Calculated properties

Q: What does transition-state theory on PBEsol with r2SCAN+rVV10's prefactor give for an isolated P adatom on Cu(110) (remark: the same calculation in r2SCAN+rVV10 missed its lab check on barriers)?
A: The adatom hop rate per path along the second-easiest diffusion direction at 25 °C is 8.2e-17 s⁻¹, the adatom hop rate per path along the second-easiest diffusion direction at 100 °C is 4.8e-11 s⁻¹, the adatom hop rate per path along the second-easiest diffusion direction at 250 °C is 0.00018 s⁻¹ and the adatom hop rate per path along the second-easiest diffusion direction at 400 °C is 0.78 s⁻¹.

Task: estimate the transition-state theory on r2SCAN+rVV10 result for a lone Bi ad-atom directly on NiAl(110), with no layer in between (remark: this method missed its lab check on barriers).
Answer: adatom hop rate per path along the second-easiest diffusion direction at 25 °C 320 s⁻¹, adatom hop rate per path along the second-easiest diffusion direction at 100 °C 27000 s⁻¹, adatom hop rate per path along the second-easiest diffusion direction at 250 °C 4.2e+06 s⁻¹ and adatom hop rate per path along the second-easiest diffusion direction at 400 °C 7e+07 s⁻¹

Q: What does transition-state theory on RPBE with r2SCAN+rVV10's prefactor give for one Pb adatom on a bare (010)-oriented NiSi surface (Pnma cell with its shortest axis along b) (remark: the same calculation in r2SCAN+rVV10 missed its lab check on barriers; probably depends on the cell's size; the thin slab distorts; the surface is metastable, as it has a lower form)?
A: The adatom hop rate per path along the second-easiest diffusion direction at 25 °C is 360 s⁻¹, the adatom hop rate per path along the second-easiest diffusion direction at 100 °C is 31000 s⁻¹, the adatom hop rate per path along the second-easiest diffusion direction at 250 °C is 5e+06 s⁻¹ and the adatom hop rate per path along the second-easiest diffusion direction at 400 °C is 8.4e+07 s⁻¹.

Q: What does transition-state theory on RPBE with r2SCAN+rVV10's prefactor give for a single Sn adatom on W(100) (remark: the same calculation in r2SCAN+rVV10 missed its lab check on barriers)?
A: The adatom hop rate per path along the second-easiest diffusion direction at 25 °C is 6.8e-10 s⁻¹, the adatom hop rate per path along the second-easiest diffusion direction at 100 °C is 1.6e-05 s⁻¹, the adatom hop rate per path along the second-easiest diffusion direction at 250 °C is 1.6 s⁻¹ and the adatom hop rate per path along the second-easiest diffusion direction at 400 °C is 920 s⁻¹.

Task: estimate the transition-state theory on RPBE with r2SCAN+rVV10's prefactor result for an isolated Zr adatom on Al(110) (remark: the same calculation in r2SCAN+rVV10 missed its lab check on barriers; the adatom is metastable, as it's lower once it enters or rearranges the surface).
Answer: adatom hop rate per path along the second-easiest diffusion direction at 25 °C 1.4e-19 s⁻¹, adatom hop rate per path along the second-easiest diffusion direction at 100 °C 2.8e-13 s⁻¹, adatom hop rate per path along the second-easiest diffusion direction at 250 °C 4.4e-06 s⁻¹ and adatom hop rate per path along the second-easiest diffusion direction at 400 °C 0.042 s⁻¹

Q: What does transition-state theory on RPBE with rev-vdW-DF2's prefactor give for a lone Zr ad-atom directly on RuAl(110), with no layer in between (remark: the same calculation in r2SCAN+rVV10 missed its lab check on barriers)?
A: The adatom hop rate per path along the second-easiest diffusion direction at 25 °C is 3.6e-07 s⁻¹, the adatom hop rate per path along the second-easiest diffusion direction at 100 °C is 0.0024 s⁻¹, the adatom hop rate per path along the second-easiest diffusion direction at 250 °C is 53 s⁻¹ and the adatom hop rate per path along the second-easiest diffusion direction at 400 °C is 14000 s⁻¹.

Task: estimate the transition-state theory on rev-vdW-DF2 with r2SCAN+rVV10's prefactor result for one In atom adsorbed on clean p(2×2)-reconstructed Ge(100) with asymmetric dimers (remark: the same calculation in r2SCAN+rVV10 missed its lab check on barriers; the search for paths was incomplete).
Answer: adatom hop rate per path along the second-easiest diffusion direction at 25 °C 3.7e+06 s⁻¹, adatom hop rate per path along the second-easiest diffusion direction at 100 °C 5.5e+07 s⁻¹, adatom hop rate per path along the second-easiest diffusion direction at 250 °C 1.2e+09 s⁻¹ and adatom hop rate per path along the second-easiest diffusion direction at 400 °C 6.4e+09 s⁻¹

Q: What does transition-state theory on HSE06//r2SCAN+rVV10 with r2SCAN+rVV10's prefactor give for a lone Mg ad-atom directly on GaAs(110), with no layer in between (remark: the same calculation in r2SCAN+rVV10 missed its lab check on barriers)?
A: The adatom hop rate per path along the second-easiest diffusion direction at 25 °C is 3.3e-10 s⁻¹, the adatom hop rate per path along the second-easiest diffusion direction at 100 °C is 9.5e-06 s⁻¹, the adatom hop rate per path along the second-easiest diffusion direction at 250 °C is 1.2 s⁻¹ and the adatom hop rate per path along the second-easiest diffusion direction at 400 °C is 760 s⁻¹.